| Formula | Symmetry | System | Functional | dNN(Au–P) at q = +1 [Å] | dNN(Au–P) at q = -1 [Å] |
|---|---|---|---|---|---|
| Ga3AlP4 | P-43m | interstitial Au, an ordered alloy | HSE | 2.39 | 2.28 |
| GaAl3P4 | P-43m | interstitial Au, an ordered alloy | HSE | 2.47 | 2.30 |